Calculated properties

crystal, symmetry, functional, remark, net moment [μB per atom]
Sc3As2S, Immm, r²SCAN+rVV10, -, 0.00
Cu9Al3Sn, P-43m, DFT-r2SCAN, -, 0.00
Mn2ZnN3, Immm, DFT-r2SCAN, -, 0.00
BeZn3S4, P-4m2, DFT-r2SCAN, -, 0.00
ZnRh2Th, P4/mmm, DFT-PBEsol, -, 0.00
B19 RhMo, Pmma, DFT-r2SCAN, -, 0.00
D019 Co3W, P6_3/mmc, DFT-r2SCAN, -, 0.00
Zn2Gd5As3O5, P3m1, LAK, the magnetic order is undecided, 0.47
K10Zn4Ge4Se3S14, R3m, DFT-HSE06, -, 0.00
IrRhSc2, Fm-3m, DFT-r2SCAN, -, 0.00
V2TiCrRbO8, P-1, r²SCAN+U, -, 0.38
CuGaGeTe4, I-4, DFT-HSE06, -, 0.00